First-principles data

* Pd5Co2Sn (space group I4/mmm): DFT (PBEsol) transverse acoustic velocity vT in polycrystalline form 2.463 km/s, θD from elastic constants 339.9 K
* In5Ga3As8 (space group Pm): SevenNet-l3i5 (machine-learned potential) transverse acoustic velocity vT in polycrystalline form 2.149 km/s, θD from elastic constants 236.8 K
* InGaAl3Sb5 (space group R3m), R3m order with 21% unlike pairs: PET-MAD-S 1.6 (machine-learned potential) transverse acoustic velocity vT in polycrystalline form 2.292 km/s, θD from elastic constants 243.4 K
* MgSiB4 (space group Cmmm): MACE-MPA-0 (machine-learned potential) transverse acoustic velocity vT in polycrystalline form 4.966 km/s, θD from elastic constants 796.4 K